{"formula": "the reaction HN(CH3)2* → CH3NHCH2* + H* on Ir(111)", "xc": "r2SCAN+rVV10//rev-vdW-DF2", "remark": "not checked against measurements", "reaction energy for separately adsorbed reactants and products [eV]": -0.35}
{"formula": "reaction C2H5* + O* → CH3CH* + OH* on the Ru(0001) surface", "xc": "RPBE//rev-vdW-DF2", "remark": "not checked against measurements", "reaction energy for separately adsorbed reactants and products [eV]": 0.28}
{"formula": "the reaction Ru(CH3)Cl3* → RuCl3* + CH3* on Al-terminated RuAl(100)", "xc": "r2SCAN+rVV10//rev-vdW-DF2", "remark": "this method puts whole depositions too far uphill; a bond is so stretched that an adsorbate may be little more than its pieces", "reaction energy for separately adsorbed reactants and products [eV]": 0.51}
{"formula": "reaction CH3* + O* → CH2* + OH* on the Mo(321) surface", "xc": "RPBE//rev-vdW-DF2", "remark": "not checked against measurements", "reaction energy for separately adsorbed reactants and products [eV]": 0.71}
{"formula": "PH2(ads) → PH(ads) + H(ads) on hexagonal MoSi2(10-11) (Si termination)", "xc": "r2SCAN+rVV10//rev-vdW-DF2", "remark": "not checked against measurements; the surface itself rearranges", "reaction energy for separately adsorbed reactants and products [eV]": 0.04}
{"formula": "otherwise clean InP(001)-2×4 with mixed dimers", "case": "reaction C2H5* → H* + C2H4(g) (β-hydride elimination; the group's β H atom goes to a surface P atom that is bonded to its site) at the two atoms of one dimer (In-C2H5 and bare P), 2.77 nm² cell", "xc": "r2SCAN+rVV10", "remark": "not checked against measurements", "reaction energy ΔEr to the isolated products [eV]": 0.70, "energy change of reaction up to the adsorbed products [eV]": 0.61, "desorption energy E_des (gaseous product) [eV]": 0.09}
{"formula": "*SiN(C(CH3)(NCH3))(CH3) dissociation to *Me-amd + *Si on Ni(111)", "case": "Me-amd: N,N'-dimethylacetamidinate", "xc": "optB88-vdW//rev-vdW-DF2", "remark": "not checked against measurements", "reaction energy for separately adsorbed reactants and products [eV]": 0.12}
{"formula": "SiClN(C(CH3)(NCH3))(CH3)* + Cl* formation from SiCl2N(C(CH3)(NCH3))(CH3)* on (111)-oriented, Ni/Si-terminated NiSi", "xc": "rev-vdW-DF2", "remark": "not checked against measurements", "reaction energy for separately adsorbed reactants and products [eV]": -0.22}
{"formula": "elementary step Ti(NH2)F3* → Ti(NH)F3* + H* at the N/Ti-terminated (100) surface of TiN", "xc": "r2SCAN+rVV10//rev-vdW-DF2", "remark": "this method puts whole depositions too far uphill", "reaction energy for separately adsorbed reactants and products [eV]": 0.75}
{"formula": "H-precovered 4H-SiC(000-1) surface with bilayer steps, bare only where the reaction needs open sites", "case": "reaction SiH3* + H* → SiH2* + H2(g) (elimination from an adsorbed fragment; the group's H leaves with the other site's H, and its Si atom bonds to that site) at an atom of a step's edge and a top atom bonded to it (Si-SiH3 and C-H), periodic surface cell, 2.62 nm²", "xc": "rev-vdW-DF2//r2SCAN+rVV10", "remark": "not checked against measurements", "reaction energy ΔEr to the isolated products [eV]": 1.99, "energy change of reaction up to the adsorbed products [eV]": 1.94, "desorption energy E_des (gaseous product) [eV]": 0.05}
{"formula": "amorphous HfO2 surface with an OH density of 6.7 nm⁻²", "case": "reaction OH* + benzotriazole → C6H4N3* + H2O, simulation cell cross-section 1.19 nm²", "xc": "r2SCAN+rVV10", "remark": "not checked against measurements; one patch of a glass that a learned potential made; other bonds change too", "E(adsorbed products) − E(separated reactants) [eV]": -1.19, "reaction energy from the separated reactants to the separated products [eV]": 0.71, "desorption energy E_des of the gas-phase product [eV]": 1.91}
{"formula": "elementary step AlClI2* → AlI2* + Cl* at the Al/Ni-terminated (110) surface of NiAl", "xc": "optB88-vdW//rev-vdW-DF2", "remark": "this method puts whole depositions too far uphill; a pose with a barely broken bond is lower", "reaction energy for separately adsorbed reactants and products [eV]": 0.31}
{"formula": "splitting of surface-bound SiH3Cl into adsorbed SiH3 and one chlorine adatom on the silicon-terminated (111) face of C54-structure TiSi2 precovered with 8.8 extra silicon atoms per square nanometer", "case": "cell cross-section 1.36 nm^2", "xc": "RPBE//rev-vdW-DF2", "remark": "not checked against measurements", "reaction energy for separately adsorbed reactants and products [eV]": -0.47}
{"formula": "the reaction AlH2(Cp)* → AlH2* + (Cp)* on Al/Co-terminated CoAl(110)", "xc": "RPBE//rev-vdW-DF2", "remark": "this method puts whole depositions too far uphill", "reaction energy for separately adsorbed reactants and products [eV]": 0.17}
{"formula": "native oxide of molybdenum, modeled as amorphous MoO3 with 4.1 OH per nm²", "case": "reaction O-H* + HfCp2Cl2 → O-Hf(C5H5)Cl2* + CpH (HfCp2Cl2 = dichlorobis(cyclopentadienyl)hafnium), simulation cell cross-section 1.46 nm²", "xc": "rev-vdW-DF2//r2SCAN+rVV10", "remark": "not checked against measurements; includes a surface proton's move; one patch of a glass that a learned potential made", "reaction energy from the separated reactants to the separated products [eV]": -0.57}
{"formula": "hydroxylated m-ZrO2(-111) with 4.5 × 10¹⁴ bridging OH/cm²", "case": "reaction [C4H9O]* + Ru(tmm)(CO)3 → [C4H9O]Ru(tmm)(CO)2* + CO (Ru(tmm)(CO)3 = tricarbonyl(trimethylenemethane)ruthenium) at a full inhibitor layer of butanal (bound by butanal + H* → C4H9O*; 3.0 per nm²), less one molecule per cell,, simulation cell cross-section 1.33 nm²", "xc": "optB88-vdW//r2SCAN+rVV10", "remark": "not checked against measurements; the separated products may be too high", "reaction energy from the separated reactants to the separated products [eV]": 0.99}
{"formula": "Ge(100)-(2×1), with one Cl on each dimer atom", "case": "etch step (*Ge)2GeCl2 → the surface without it + GeCl2(g) (GeCl2 leaving; once the site has reacted with 1 HCl), 1.28 nm² cell", "xc": "rev-vdW-DF2//r2SCAN+rVV10", "remark": "r2SCAN+rVV10 missed its lab check on desorption; includes the strain of a crowded layer", "E_rxn to the isolated products [eV]": 1.06, "desorption energy of the product molecule [eV]": 0.62}
{"formula": "bare (110) face of tungsten", "case": "reaction [O]* + Mo(CO)6 → [O]Mo(CO)5* + CO at a full inhibitor layer of CF3COOH (bound by CF3COOH → C2OF3* + O* + ½ H2; 3.4 per nm²), simulation cell cross-section 1.48 nm²", "xc": "optB88-vdW//r2SCAN+rVV10", "remark": "not checked against measurements", "E(adsorbed products) − E(separated reactants) [eV]": 0.36, "reaction energy from the separated reactants to the separated products [eV]": 0.95}
{"formula": "the reaction Al(N(CH3)2)(iPr-amd)* → Al(iPr-amd)* + N(CH3)2* on Al-terminated θ-CuAl2(001)", "case": "iPr-amd: N,N'-diisopropylacetamidinate", "xc": "optB88-vdW//rev-vdW-DF2", "remark": "this method puts whole depositions too far uphill", "reaction energy for separately adsorbed reactants and products [eV]": 0.54}
{"formula": "bond cleavage in Ta(NH3)Br2* yielding Ta(NH3)Br* + Br* on ε-TaN(10-11) terminated by N atoms", "xc": "rev-vdW-DF2", "remark": "this method puts whole depositions too far uphill", "reaction energy for separately adsorbed reactants and products [eV]": -0.33}
{"formula": "model native oxide of Cu: Cu2O(100), bridging OH coverage 5.6 per nm²", "case": "reaction [C2H5O]* + HfCl4 → Cl* + [C2H5O]HfCl3 at a full inhibitor layer of ethanol (bound by EtOH + OH* → C2H5O* + H2O; 5.6 per nm²), less one molecule per cell,, simulation cell cross-section 1.43 nm²", "xc": "r2SCAN+rVV10", "remark": "not checked against measurements; other bonds change too", "reaction energy from the separated reactants to the separated products [eV]": -0.46}
{"formula": "the reaction C2H4* → CH2CH* + H* on Ru/Si-terminated CsCl-type RuSi(110)", "xc": "r2SCAN+rVV10//rev-vdW-DF2", "remark": "not checked against measurements", "reaction energy for separately adsorbed reactants and products [eV]": 0.23}
{"formula": "Si4O5N2 (amorphous)", "case": "reaction Si-O + H2O → Si-OH + H-O of one molecule with one Si-O bond, for one 1.64 Å Si–O bond selected for low transition-state energy, attacked Si coordinated by 3 O and 1 N, leaving O by 2 Si, Si–O–Si angle 94°", "xc": "r2SCAN+rVV10", "remark": "this method missed its lab check on reaction energies; a learned potential made the glass", "overall reaction energy from the free gas molecule and guest-free glass to the product (negative if downhill) [eV]": -0.86}
{"formula": "β-Si3N4(0001) with 6.0 × 10¹⁴ cm⁻² OH and 6.0 × 10¹⁴ cm⁻² NH", "case": "reaction O-[C3H9Si]* + Hf(NMe2)4 → O-Hf(NMe2)3* + [C3H9Si]NMe2 (Hf(NMe2)4 = tetrakis(dimethylamido)hafnium) at a full inhibitor layer of (dimethylamino)trimethylsilane (bound by SiMe3(NMe2) + H* → SiC3H9* + C2H7N; 2.0 per nm²), less one molecule per cell,, simulation cell cross-section 1.50 nm²", "xc": "optB88-vdW//r2SCAN+rVV10", "remark": "not checked against measurements; the separated products may be too high; the slab has a lower form", "reaction energy from the separated reactants to the separated products [eV]": -0.71}